amorphous 3:2:1 indium-gallium-zinc oxide, O atom (bonded to 2 In and 1 Ga; 3.97 Å from the defect) at interstitial H (charge -1; as a hydroxyl; nearest metals In at 2.6 Å, Zn at 2.6 Å, In at 2.7 Å, Ga at 2.8 Å and Ga at 3.0 Å); r²SCAN (remark: such values missed their lab check; a learned potential made the glass; it may ionize in a larger cell; metals trap two of the electrons, and in HSE06 such forms are almost never as stable as charge +1); NQCC C_Q for ¹⁷O: 4.13 MHz; asymmetry parameter of the nuclear quadrupole interaction: 0.52